r2SCAN run on Zn2Ga3 (P-3m1) finished: bare conduction-electron plasma energy Ep = 9.85 eV, minimum unscreened plasma energy over polarizations = 9.03 eV, lowest plasmon excitation energy = 13.11 eV, localized surface plasmon resonance quality factor −ε1/ε2 at 633 nm = 1.8, opaque-surface solar absorptance α_sol = 13 %, visible light transmittance of a 10 nm film = 13 %
r2SCAN+rVV10 run on Fr2Rb2CuO2 (C2/m) finished: E_f = -1.0 eV per atom
HSE06 run on rhombohedral K4Na3AgCl8 (R-3m) finished: calculated band gap = 5.0 eV
r2SCAN run on rhombohedral NiPd3Sb8 (R-3) finished: ε1 at 633 nm = -2.1, imaginary permittivity ε″ at 633 nm = 40
r2SCAN+U run on Ca3Fe2Zr2SiO12 (I41/acd) finished: dNN(Si–O) = 1.64 Å, dNN(Fe–O) = 1.88 Å, dNN(Zr–O) = 2.06 Å, dNN(Ca–O) = 2.39 Å
r2SCAN+U+rVV10 shifted to the HSE06 gap run on VI2·2H2O (P-1) finished: refractive index for 589 nm light polarised at an angle of 22° to the b-axis = 1.80, 589 nm refractive index for polarization 35° off the c-axis = 1.94, RI at 589 nm (vibration direction 46° from a) = 1.96
r2SCAN run on Y4Mg2C (Cmmm) finished: Vzz(Mg) = -0.77 ×10²¹ V/m², Mg quadrupolar asymmetry parameter ηQ = 0.18, size of the Mg NMR quadrupolar coupling CQ = 3.72 MHz, position of the highest-frequency peak in the magnesium NQR spectrum = 1.11 MHz, Vzz(C) = -0.71 ×10²¹ V/m², C quadrupolar asymmetry parameter ηQ = 0.52
r2SCAN shifted to the HSE06 gap+SOC run on monoclinic K2TeI6 (potassium hexaiodotellurate(IV)) (P21/c) finished: calculated absorption onset relative to the band gap = 0.13 eV, direct absorption onset at α = 10 μm⁻¹ = 2.23 eV, direct contribution to the absorption coefficient at 589 nm = 2.2 per μm, photovoltaic efficiency limit of a 0.5 μm film from direct optical transitions = 20.2 %